the gas-phase dissociation dmamp⁻ → (CH3)2NCH2C(CH3)2 + O⁻, parent molecule: 1-dimethylamino-2-methyl-2-propoxyl radical; ωB97M-V//ωB97X-D3(BJ) (remark: not checked against measurements); dissociation energy D_0 4.43 eV
wz-AlN:Ca,Zr with 16.7% Ca and 16.7% Zr as percentages of all cation sites, fully relaxed, single Al32Ca8Zr8N48 SQS; PBEsol; clamped static relative permittivity perpendicular to the c axis 10.85; low-frequency dielectric constant for E ∥ c, clamped cell 14.15
polar Pca2₁ phase of Hf0.5Zr0.5O2 with 6.25 cat.% Mg and compensating vacancies on 3.12% of O sites, fully relaxed, one Hf15Zr15Mg2O62 SQS, uniform switching through the tetragonal P4_2/nmc structure; LDA (remark: the same calculation in r2SCAN+rVV10 missed its lab check; the tetragonal structure is distorted; real films switch at far lower fields); theoretical intrinsic coercivity from the steepest slope of the polarization-reversal path, forward 9.1 MV/cm; intrinsic coercive field from the maximum slope of the switching path, backward 7.9 MV/cm
EI fragmentation RuH2(CO)4 + e⁻ → [CO]⁺ + RuH2(CO)3 + 2e⁻ (gas phase); r2SCAN-D4//ωB97X-D3(BJ) (remark: not checked against measurements); thermochemical reaction threshold ΔE(0 K) 15.55 eV
bare C54-phase TiSi2(001), reaction Hacac → C5H7O2* + H* (by C-H scission, with further changes of bonds; Hacac = acetylacetone (enol)), 1.57 nm² surface unit cell, gas-phase pressure of 10 Pa; transition-state theory on r2SCAN+rVV10 (remark: this method missed its lab check on sticking probabilities; assumes that the H is carried off; other bonds change too; the slab has a lower form; with estimated vibrations); log10 of the site-normalised net rate (s⁻¹) at 150 °C, parallel reactions not considered -3.8; log10 of the site-normalised net rate (s⁻¹) at 250 °C, parallel reactions not considered -0.8; log10 of the site-normalised net rate (s⁻¹) at 350 °C, parallel reactions not considered 1.2; log10 of the site-normalised net rate (s⁻¹) at 450 °C, parallel reactions not considered 2.6
freestanding ZrO2 membrane with (111) faces and 5 cation layers, derived from the monoclinic P21/c polymorph, 2 H2O adsorbed on each surface per 49 Å² cell; r2SCAN+rVV10 (remark: not checked against measurements); layer-averaged cation Bader charge (cation layer 1 from the surface, mean of top and bottom) 2.67 e; layer-averaged cation Bader charge (cation layer 2 from the surface, mean of top and bottom) 2.67 e; layer-averaged cation Bader charge (cation layer 3 from the surface, mean of top and bottom) 2.67 e
planar-constrained hexagonal h-Al0.75Sc0.25N with 16.7% of the cations replaced by Ga, Al28Sc12Ga8N48 SQS supercell, one configuration, coherent with wurtzite (0001) at +3% biaxial strain; r2SCAN+rVV10 (remark: not checked against measurements); lattice parameter a 3.324 Å; cell length c 4.413 Å
non-crystalline In–Ga–Zn oxide with [In]:[Ga]:[Zn] = 3:1:1, In atom (bonded to 5 O at 2.12 to 2.26 Å), pristine, quenched model 3; r2SCAN (remark: such values missed their lab check, which had only other elements; a learned potential made the glass); C_Q(¹¹⁵In) 163 MHz; asymmetry parameter η of the electric field gradient tensor 0.74